Calculated properties

Calculations on a Ga atom (bonded to 4 O; 3.04 Å from the defect) at interstitial H (charge -1; as H on metal; nearest metals In at 1.8 Å, Ga at 3.0 Å, Ga at 3.0 Å, In at 3.0 Å and Zn at 3.1 Å) in amorphous InGaZnO4 of low density (4.75 g/cm³) with LAK on r2SCAN geometries (remark: such values missed their lab check; a learned potential made the glass; usually not the lowest form at this charge) yield a ⁷¹Ga quadrupole coupling constant (C_Q) of -22.3 MHz.